DFT results

Compound & Case & Method & Remark & Result \\
\hline
GaAlAs2 (P-4m2) with Si on 3.12% of the As sites (6.8×10²⁰ cm⁻³) & ordered alloy, periodic array of neutral dopants, at the undoped r2SCAN lattice, no spin-orbit coupling & TASK on r²SCAN geometries & not checked against measurements & root-mean-square matrix element for hole scattering by dopants, multiplied by the cell volume, at wavevector transfer 0.55 Å⁻¹ and 0.21 eV from the band edge 11 eV Å³ \\
heavily doped CdTe (F-43m) with 3.12% substitution of Cd by Na ([Na] = 4.5×10²⁰ cm⁻³) & periodic dopant array, charge state q = 0, cell fixed to the undoped r2SCAN+rVV10 lattice, no SOC & HSE06 on r²SCAN geometries & not checked against measurements & root-mean-square matrix element for hole scattering by dopants, multiplied by the cell volume, at wavevector transfer 0.48 Å⁻¹ and 0.18 eV from the band edge 42 eV Å³ \\
ZnSe (F-43m) with Na on 6.25% of the Zn sites (1.4×10²¹ cm⁻³) & periodic array of neutral dopants, at the undoped r2SCAN lattice, no spin-orbit coupling & TASK on r²SCAN geometries & not checked against measurements & root-mean-square matrix element for hole scattering by dopants, multiplied by the cell volume, at wavevector transfer 0.78 Å⁻¹ and 0.21 eV from the band edge 52 eV Å³ \\
BAs (F-43m) with C on 3.12% of the As sites (1.1×10²¹ cm⁻³) & periodic array of neutral dopants, at the undoped r2SCAN lattice, no spin-orbit coupling & r2SCAN & not checked against measurements & root-mean-square matrix element for hole scattering by dopants, multiplied by the cell volume, at wavevector transfer 0.66 Å⁻¹ and 0.48 eV from the band edge 38 eV Å³ \\